Computed values

RPBE//rev-vdW-DF2 gives CH₃_ad → CH₂_ad + H_ad on Rh(111) with a pre-existing CH₃ adlayer of density 7.9 nm⁻² (cell cross-section 1.01 nm^2) (remark: the layer rearranges into a higher form than its reference, and a lower one may exist; the search may have missed a lower arrangement of the layer) an intrinsic activation energy of the surface step, from the adsorbed reactant of 0.49 eV, a reverse barrier height, Eb,rev, from products at infinite separation on the surface of 0.28 eV and a ΔΔE_TS (covered − clean, each vs. gas phase) of 1.05 eV.
optB88-vdW//rev-vdW-DF2 gives the dissociation of adsorbed CH₃C(C)NC into adsorbed CH₂C(C)NC and H on the Co/Si-terminated CoSi(100) surface (remark: the same calculation in rev-vdW-DF2 missed its lab check) an intrinsic activation energy of the surface step, from the adsorbed reactant of 0.76 eV.